Calculations on Mn incorporated on the Ni sublattice (Mn<sub>Ni</sub>) in Ni<sub>2</sub>B (I4/mcm) (1 in 16) with HSE12 yield a density of states within about 0.4 eV of the Fermi level of 0.139 states/eV per atom, a spin polarisation near the Fermi level of 24.10 %, a net spin moment of the cell of 10.17 μB and a largest spin moment on one atom of 3.816 μB.

With GGA-PBEsol, we obtain for a neutral Sb vacancy (V<sub>Sb</sub>) in Ni<sub>9</sub>Zn<sub>2</sub>Sb (P4/mmm) (48-atom cell) a density of states within about 0.4 eV of the Fermi level of 1.202 states/eV per atom, a spin polarisation near the Fermi level of -32.48 %, a net spin moment of the cell of 11.69 μB and a largest spin moment on one atom of 0.427 μB.

Calculations on Cd incorporated on the Ir sublattice (Cd<sub>Ir</sub>) in Cr<sub>3</sub>Ir (Pm-3n) (1 in 8) with GGA-PBEsol yield a density of states within about 0.4 eV of the Fermi level of 1.308 states/eV per atom.

With r²SCAN, we obtain for CaMgCu (P2<sub>1</sub>/c) a density of states within about 0.4 eV of the Fermi level of 0.533 states/eV per atom.

Calculations on Rh<sub>3</sub>Ni (Pm-3m) with GAM yield a density of states within about 0.4 eV of the Fermi level of 1.297 states/eV per atom, a spin polarisation near the Fermi level of -25.45 % and a largest spin moment on one atom of 0.929 μB.

Calculations on TiCoGe (P31m) with GGA-PBEsol yield a density of states within about 0.4 eV of the Fermi level of 0.784 states/eV per atom, a spin polarisation near the Fermi level of 2.15 % and a largest spin moment on one atom of 0.116 μB.

With rVV10, we obtain for Hf<sub>2</sub>Zr<sub>2</sub>S<sub>5</sub>Te<sub>3</sub> (P1) (remark: doubtful: it relaxed to a cell whose proportions differ from the given one's by over 8%) a density of states within about 0.4 eV of the Fermi level of 0.239 states/eV per atom.

With r²SCAN+SOC, we obtain for ZrRhAl5 (P4/mmm) a density of states within about 0.4 eV of the Fermi level of 0.295 states/eV per atom.

With OFR2, we obtain for W<sub>2</sub>Si<sub>3</sub>C<sub>5</sub> (Imm2) a density of states within about 0.4 eV of the Fermi level of 0.342 states/eV per atom.

Calculations on Bi substituting for Si (site 1 of 3) in Co6HfZr2Si6 (I4/mmm) (16.7% Bi) with SCAN+rVV10 yield a density of states within about 0.4 eV of the Fermi level of 0.585 states/eV per atom.

With MS1, we obtain for a neutral Sr antisite on the Zn site (Sr<sub>Zn</sub>) in SrIrZnO<sub>5</sub> (C2/c) (32-atom cell) (remark: doubtful: the cells may be in different spin or electronic states, so their differences needn't come from the stated change) a density of states within about 0.4 eV of the Fermi level of 0.491 states/eV per atom, a spin polarisation near the Fermi level of -3.54 %, a net spin moment of the cell of 6.764 μB and a largest spin moment on one atom of 1.263 μB.

Calculations on Pt incorporated on the Ru sublattice (Pt<sub>Ru</sub>) in MgRuFeP<sub>2</sub> (I-4m2) (1 in 5) with r²SCAN yield a density of states within about 0.4 eV of the Fermi level of 0.399 states/eV per atom.